When LiCuGa₂Te₄ in I-4 (temperature: 300) is calculated with HSE06, the lattice thermal conductivity in its best direction at 300 K by the Boltzmann equation in HSE06 is 7.69 W/(m K), the mean lattice thermal conductivity with one isotope of each element at 300 K by the Boltzmann equation in HSE06 is 7.08 W/(m K), the share of the heat-carrying phonons' scattering that is by four-phonon collisions at 300 K by the Boltzmann equation in HSE06 is 18.0 %, the free path beyond which half of the heat is carried at 300 K by the Boltzmann equation in HSE06 is 180.0 nm, the lattice thermal conductivity along a at 300 K by the Boltzmann equation in HSE06 is 6.58 W/(m K) and the lattice thermal conductivity along b at 300 K by the Boltzmann equation in HSE06 is 6.58 W/(m K).

We ran r2SCAN+rVV10 on CdTl in P4/nmm and found that its energy of formation is 0.04 eV per atom.

When Li₈TaNb₇O₂₄ in R3 is calculated with G0W0 with spin-orbit coupling, the theoretical band gap is 5.48 eV.

When Os3Sn7 in Im-3m is calculated with r2SCAN, the energy of formation is 0.05 eV per atom.

When Ag₃In₂GaSe₆ in C2 is calculated with HSE06, the energy of formation is -0.56 eV per atom.

We ran r2SCAN+rVV10 on an Ag₂HgSiSe₄(101) slab in I-42m (remark: perhaps lowered by a distortion) and found that its surface energy is 0.38 J/m².

We ran AMSET without the carriers' screening of phonons (r2SCAN's bands fitted to HSE06's, with spin-orbit coupling) on Ga₂AlTe₃ in C2/m (temperature: 600, bands: hse06, carriers: holes, doping: 19) and found that its mobility of holes at 600 K by AMSET is 12 cm²/(V s), its mobility of holes at 600 K by AMSET along the second-best axis is 11 cm²/(V s), its share of polar phonons in the pure crystal's scattering of holes at 600 K is 81 %, its rate at which polar phonons scatter holes in the pure crystal at 600 K is 125.0 per ps, its mobility with 10¹⁹ holes per cm³ at 600 K by AMSET is 10 cm²/(V s) and its conductivity with 10¹⁹ holes per cm³ at 600 K by AMSET is 16 S/cm.

We ran HSE06 on Ag₂InGaS₄ in I-4 and found that its theoretical least direct gap is 1.83 eV and its theoretical band gap with spin-orbit coupling is 1.82 eV.

When NbGa3 in I4/mmm is calculated with r2SCAN, the ratio of the second-greatest to the greatest of the three principal plasma energies is 0.91, the share of sunlight that a flat surface absorbs is 48 %, the plasmonic quality −ε1/ε2 at 1064 nm is 0.00, the reflectance at 1064 nm is 48 % and the contrast of the reflectance between polarisations at 1064 nm is 6 points.

When LiNbO3-type magnesium metastannate (gap: G0W0) is calculated with G0W0 from r2SCAN, the theoretical least direct gap by G0W0, before the exciton is 5.06 eV.

We ran r2SCAN on YMoN3 in C2/c and found that its volume is 14.9 Å³ per atom.

We ran Meep, on r2SCAN+rVV10 on 4H(a)-tantalum diselenide and found that its wire-grid extinction ratio at 365 nm is 18.2 dB and its wire-grid transmittance at 365 nm is 72 %.